Computed values

Q: What does r2SCAN+rVV10 give for P(010) (Cmce)/Ge(110) (Fd-3m)?
A: The separation work is 0.479 J/m^2, the smallest cross-interface atomic separation is 2.43 Å and the interface dipole is 0.181 eV.

Q: What does r2SCAN+rVV10 give for Nb2O5(100) (C2/c)/SrSb2O6(10-11) (P-31m)?
A: The separation work is 1.22 J/m^2, the smallest cross-interface atomic separation is 1.98 Å and the interface dipole is 0.573 eV.

Task: estimate the r2SCAN+rVV10 result for TiSi2(111) (Fddd)/TmOI(001) (P4/nmm).
Answer: smallest cross-interface atomic separation 3.70 Å and interface dipole 0.272 eV

Task: estimate the r2SCAN+rVV10 result for TiC(100) (Fm-3m)/CaCN2(01-12) (R-3m).
Answer: smallest cross-interface atomic separation 2.34 Å and interface dipole 1.09 eV